Formula; Space group; Case; Method; Result
triclinic K2Sb2Se5; P-1; 121Sb Mössbauer parameters; r2SCAN+rVV10; "isomer shift against InSb (Sb) -4.52 mm/s; quadrupole coupling (Sb) 7.62 mm/s; field gradient Vzz (Sb) -17.4 ×10²¹ V/m²; field gradient's asymmetry (Sb) 0.55"
orthorhombic Ir2NiGe; Fmmm; -; r2SCAN; "elastic constant (C11) 310 GPa; elastic constant (C12) 237 GPa; elastic constant (C13) 194 GPa; elastic constant (C22) 396 GPa; elastic constant (C23) 224 GPa; elastic constant (C33) 408 GPa"